DFT results

Crystal  Symmetry  Case  Theory  Remark  Result
one Pb adatom on free-standing monolayer 1H-MoS$_2$ with three vacant S columns around one ring  -  -  rev-vdW-DF2 on r²SCAN+rVV10 geometries  the same calculation in r2SCAN+rVV10 missed its lab check  E$_{sheet}$ + E$_{free}$ atom − E$_{sheet}$+atom at the most stable site 4.65 eV; transition-state energy for penetration relative to the free atom -1.74 eV; ΔE$_{min}$ (ref. adatom on pristine sheet) -3.49 eV; ΔE$_{TS}$ for passing through the sheet (ref. adatom on pristine sheet) -0.58 eV
NiAl  Pm-3m, #221  Ti-O pair (Ti on Al's site and O off-centre on a vacant Ni site), CsCl-type, supercell with 108 lattice sites  r2SCAN  not checked against measurements; may include binding to the vacancy beside O  maximum binding energy among the configurations examined (attraction positive) 0.551 eV
RuAl  Pm-3m, #221  Cu-C pair (Cu on Ru's site and interstitial C), CsCl prototype, 108-site supercell, pair distance 3.73 Å, 1 common host neighbour, C coordinated by 2 Al and 4 Ru  r2SCAN  not checked against measurements  E$_b$ (positive if bound) -0.154 eV
Co  Fm-3m, #225  N-N pair (interstitial N), supercell, N$_{sites}$ = 108  r2SCAN  not checked against measurements; r2SCAN overstates cobalt's moment  maximum binding energy among the configurations examined (attraction positive) 0.207 eV
Ru  P63/mmc  Cu-N pair (Cu on Ru's site and interstitial N), 96-site supercell, 2.02 Å apart, sharing 2 host neighbours, N beside 5 Ru  r2SCAN  not checked against measurements  E$_b$ (positive if bound) 0.326 eV
one Hf atom on substrate-free monolayer 1H-WSe$_2$ with a W-centred vacancy complex that includes all six Se neighbours, three from each face  -  -  RPBE on r²SCAN+rVV10 geometries  the same calculation in r2SCAN+rVV10 missed its lab check; includes a lasting relaxation of the sheet; the empty opening is metastable  E$_{sheet}$ + E$_{free}$ atom − E$_{sheet}$+atom at the most stable site 8.22 eV; ΔE$_{min}$ (ref. adatom on pristine sheet) -7.23 eV
one Br atom on free-standing graphene with a single C vacancy whose 3 rim atoms are replaced by N  -  -  RPBE-D3(0) on r²SCAN+rVV10 geometries  barely checked against measurements  atomic binding energy at the strongest binding site (free-atom reference, exothermic positive) 0.97 eV; ΔE relative to ½ Br$_2$, deepest site 0.15 eV; ΔE$_{trap}$ at the deepest site (relative to a pristine-sheet adatom, negative if trapped) -0.17 eV
one P atom on a free-standing trigonal prismatic (1H) WS$_2$ monolayer with one top-plane S atom removed  -  -  HSE06-D3(BJ) on r²SCAN+rVV10 geometries  barely checked against measurements  atomic binding energy at the strongest binding site (free-atom reference, exothermic positive) 5.01 eV; ΔE$_{trap}$ at the deepest site (relative to a pristine-sheet adatom, negative if trapped) -4.33 eV
one Cd atom on a substrate-free 1T-ZrS$_2$ single layer with an isolated S vacancy in the upper atomic plane of S  -  -  HSE06+rVV10 on r²SCAN+rVV10 geometries  the same calculation in r2SCAN+rVV10 missed its lab check  E$_{sheet}$ + E$_{free}$ atom − E$_{sheet}$+atom at the most stable site 1.17 eV; transition-state energy for penetration relative to the free atom 1.96 eV; ΔE$_{min}$ (ref. adatom on pristine sheet) -0.95 eV; ΔE$_{TS}$ for passing through the sheet (ref. adatom on pristine sheet) 2.18 eV
one Nb atom on free-standing monolayer 1H-WSe2 with two neighbouring empty Se columns  -  -  HSE06+rVV10 on r²SCAN+rVV10 geometries  the same calculation in r2SCAN+rVV10 missed its lab check  E$_{sheet}$ + E$_{free}$ atom − E$_{sheet}$+atom at the most stable site 6.41 eV; transition-state energy for penetration relative to the free atom -5.07 eV; ΔE$_{min}$ (ref. adatom on pristine sheet) -4.65 eV; ΔE$_{TS}$ for passing through the sheet (ref. adatom on pristine sheet) -3.30 eV
one Hf atom on free-standing monolayer 1H-MoTe2 with O in place of one Te of the upper face  -  -  r²SCAN+rVV10  this method missed its lab check; the atom pulls one of the sheet's from its place  E$_{sheet}$ + E$_{free}$ atom − E$_{sheet}$+atom at the most stable site 6.11 eV; formation energy at the most stable site, referenced to bulk Hf 0.58 eV; ΔE$_{min}$ (ref. adatom on pristine sheet) -3.96 eV
Mo  Im-3m, #229  Ru-H pair (Ru on Mo's site and interstitial H), supercell, N$_{sites}$ = 108  RPBE on rescaled r²SCAN geometries  not checked against measurements  maximum binding energy among the configurations examined (attraction positive) 0.113 eV
CuAl$_2$  I4/mcm, #140  O-S pair (interstitial O and interstitial S), theta-phase crystal structure, 96 atomic sites per supercell  PBEsol on rescaled r²SCAN geometries  not checked against measurements; the lone S has another site of nearly the same energy; may not be converged with the k-mesh  maximum binding energy among the configurations examined (attraction positive) 0.082 eV
Mn adatom on freestanding pristine 1H-WSe$_2$ monolayer, biaxially stretched by 2%  -  -  r²SCAN+rVV10  this method missed its lab check  E$_{sheet}$ + E$_{free}$ atom − E$_{sheet}$+atom at the most stable site 0.72 eV; transition-state energy for penetration relative to the free atom 0.37 eV; formation energy at the most stable site, referenced to bulk Mn 2.73 eV; formation energy of the pass-through transition state, referenced to bulk Mn 3.83 eV
one Br atom on free-standing 1H-MoS$_2$ monolayer doped with one O on an upper-face S site  -  -  RPBE-D3(0) on r²SCAN+rVV10 geometries  barely checked against measurements  atomic binding energy at the strongest binding site (free-atom reference, exothermic positive) 0.72 eV; ΔE relative to ½ Br$_2$, deepest site 0.40 eV; ΔE$_{trap}$ at the deepest site (relative to a pristine-sheet adatom, negative if trapped) 0.00 eV
Al  Fm-3m  Mo-O pair (Mo on Al's site and interstitial O), 108-site supercell, 3.44 Å apart, sharing 2 host neighbours, O beside 4 Al  RPBE on rescaled r²SCAN geometries  not checked against measurements; may not be converged with the k-mesh  E$_b$ (positive if bound) -0.010 eV